Calculated properties

CdI2-type IrTe2 (0001) surface, slab: large
functional: r²SCAN
hydrogen adsorption energy calculated with the r²SCAN functional: 0.32 eV
OOH adsorption energy using the regularized-restored SCAN (r²SCAN) functional: 4.13 eV
E_ads(H) − E_ads(OOH) (r²SCAN): -3.80 eV

ScPd2Al (114) surface in I4/mmm, slab: large
functional: r²SCAN
hydrogen adsorption energy calculated with the r²SCAN functional: -0.54 eV
CO adsorption energy using the regularized-restored SCAN (r²SCAN) functional: -1.61 eV
E_ads(H) − E_ads(CO) (r²SCAN): 1.06 eV

Co2GeSi3 in R-3m, (0001) surface, slab: large
functional: r²SCAN
hydrogen adsorption energy calculated with the r²SCAN functional: -0.10 eV
CO adsorption energy using the regularized-restored SCAN (r²SCAN) functional: -1.06 eV
E_ads(H) − E_ads(CO) (r²SCAN): 0.96 eV

ScZr2Ta3C6 in C2/m, slab: large
functional: r²SCAN
hydrogen adsorption energy calculated with the r²SCAN functional: -0.35 eV
sulfur adsorption energy calculated with the r²SCAN functional: -1.15 eV
r²SCAN adsorption energy difference ΔE_H* − ΔE_S*: 0.81 eV